Calculated properties

| formula | case | theory | avg. d(W–O_carboxyl) [Å] | mean W–oxo bond distance [Å] | n_HB donated to outer-shell waters | count of accepted hydrogen bonds from outer-sphere water |
|---|---|---|---|---|---|---|
| aqueous [WO2(C3H2O4)2]²⁻ | octahedral, singlet, ligand bound by 4 carboxyl O; ligand, in any protonation state: malonate | B3LYP-D4/C-PCM with 12 explicit outer waters | 2.063 | 1.750 | 0.00 | 10 |